When D019 Fe3Ge (+2.4% uniaxial strain along [0001], other dimensions held) is calculated with LDA, the calculated band gap E_g is 0.0 eV.
We ran HSE on orthorhombic ordered InGaSn0.5Ge0.5Se3 (Amm2) (+0.75% biaxial strain in the (001) plane) and found that its calculated band gap E_g is 0.0 eV.